When gaseous W(CO)5(NH3)⁻ (anion of: amminepentacarbonyltungsten) is calculated with ωB97M-V//ωB97X-D3(BJ), the spin multiplicity of the lowest electronic state is 2.
When gaseous Te(OH) is calculated with ωB97M-V//PBE0-D3(BJ), the ground-state spin multiplicity, M = 2S + 1 is 2.